{"compound": "gaseous CHBr⁻", "system": "doublet, anion of: bromomethylene", "method": "ωB97X-D3(BJ)", "distance between C and H [Å]": 1.119, "distance between C and Br [Å]": 2.064, "Br–C–H valence angle [°]": 96}
{"compound": "NH3 adlayer on the Ni-terminated δ-Ni2Si(100) surface (lattice parameters b < a < c)", "system": "slab area 1.05 × 10⁻¹⁴ cm² per cell", "method": "r2SCAN+rVV10//rev-vdW-DF2", "remark": "not checked against measurements", "E_ads per adsorbate at 6.7 nm⁻² (average, negative = bound) [eV]": -0.74}